Calculations on dimethylbis(methylcyclopentadienyl)hafnium adsorbed on a full inhibitor layer of (dimethylamino)trimethylsilane (bound by SiMe3(NMe2) + H* → SiC3H9* + C2H7N; 2.5 per nm²) on amorphous HfO2 surface bearing 6.7 OH groups per nm² (cell footprint 1.19 nm², gas pressure set to 10 Pa) with transition-state theory on r2SCAN+rVV10 (remark: not checked against measurements; one patch of a glass that a learned potential made; with estimated vibrations) yield a log10 of the equilibrium fractional coverage by the intact molecule, ignoring reactions (250 °C) of -8.2.
With r2SCAN+rVV10, we obtain for the reaction O-H* + HfCl4 → O-HfCl3* + HCl at a full inhibitor layer of 3-hexyne (bound by hexyne + H* → C6H11*; 2.8 per nm²), less one molecule per cell, on Cu2O(100) with a bridging OH density of 5.6 nm⁻², as a model of the native oxide on Cu (simulation cell cross-section 1.43 nm²) (remark: not checked against measurements; other bonds change too) a reaction energy (from the separated reactants to the adsorbed products) of -1.31 eV and a reaction energy (from the separated reactants to the separated products) of -1.12 eV.
With r2SCAN on HSE06 geometries, we obtain for a silicon–carbon divacancy in 4H-SiC (4H polytype, charge 0, spin 1, on the hexagonal site of Si and the quasi-cubic site of C, about Cs symmetry, nucleus: Si with 4 C at 1.83 to 1.91 Å, 1.83 Å from the atom with the most spin, mean of 2 alike, the 2nd highest in isotropic coupling's size of 3 such) (remark: the ground state is unsure; the isotropic part lacks core polarization) an isotropic ²⁹Si hyperfine coupling a of 12.1 MHz and an axial ²⁹Si hyperfine coupling b (A∥ = a + 2b) of 0.13 MHz.
With r2SCAN+rVV10, we obtain for an inhibitor layer of trichloro(propyl)silane (bound by Si(nPr)Cl3 → SiC3H7Cl* + 2 Cl*) on bare Ru(0001) (1.57 nm² cell) (remark: this method missed its lab check on layers' densities and losses; the first product reacted further) a saturation coverage (until sites run out or further molecules gain over 1.0 eV less than the first) of 1.3 molecules per nm².